* Si (space group No. 227), substitutional Ag on the Si site at the 90° Shockley partial dislocation, Burgers vector 1/6⟨112⟩, line along ⟨110⟩, glide plane (111), core structure: glide set, with the double-period reconstruction, one defect per 15.4 Å of line: r²SCAN (remark: this method missed its lab check) E_b to the dislocation (E_b > 0 attractive), E_F at midgap, q_core = -1, q_bulk = 0 1.32 eV, segregation energy to the dislocation for charge state +1, sign chosen so that positive means attraction 1.14 eV, segregation energy to the dislocation for charge state 0, sign chosen so that positive means attraction 1.11 eV, segregation energy to the dislocation for charge state -1, sign chosen so that positive means attraction 1.48 eV
* Ge (space group No. 227), substitutional Se on the Ge site at the 90° Shockley partial dislocation, Burgers vector 1/6⟨112⟩, line along ⟨110⟩, glide plane (111), core structure: glide set, with the double-period reconstruction, one defect per 16.1 Å of line: dielectric-dependent r2SCAN hybrid on r2SCAN geometries (remark: the same calculation in r2SCAN missed its lab check in Si; an electronic state is unsure) E_b to the dislocation (E_b > 0 attractive), E_F at midgap, q_core = 0, q_bulk = +1 1.14 eV
* SiC (space group No. 186), Ga substituting for Si at the Si core of an intrinsic (vacancy-type) Frank partial, 4H polytype, Burgers vector 1/4[0001], line along ⟨11-20⟩, fault plane (0001), lowest core structure found, one defect per 12.3 Å of line: HSE06 on r2SCAN geometries (remark: the same calculation in r2SCAN missed its lab check in Si; the clean core has a lower form, which was corrected for) E_b to the dislocation (E_b > 0 attractive), E_F at midgap, q_core = 0, q_bulk = -1 1.15 eV, segregation energy to the dislocation for charge state 0, sign chosen so that positive means attraction 2.55 eV, segregation energy to the dislocation for charge state -1, sign chosen so that positive means attraction 0.77 eV
* InP (space group No. 216), V_P at the In core of the 90° Shockley partial dislocation, Burgers vector 1/6⟨112⟩, line along ⟨110⟩, glide plane (111), core structure: glide set, with the double-period reconstruction, one defect per 16.7 Å of line: r²SCAN (remark: this method missed its lab check in Si; includes the potential of a charged line, which depends on the cell) segregation energy to the dislocation for charge state +1, sign chosen so that positive means attraction 1.49 eV
* GaAs (space group F-43m), Cu on Ga's site at the As core of the Lomer edge dislocation, Burgers vector 1/2⟨110⟩, line along ⟨110⟩, glide plane (001), core structure: 5/7 ring, one defect per 16.0 Å of line: r²SCAN (remark: this method missed its lab check in Si; includes the potential of a charged line, which depends on the cell; the crystal between the cell's cores is strongly sheared) defect–dislocation interaction energy, attraction counted as positive, Fermi energy 0.24 eV above the valence band edge 1.09 eV, defect–dislocation interaction energy, attraction counted as positive, Fermi energy 0.37 eV above the valence band edge 1.22 eV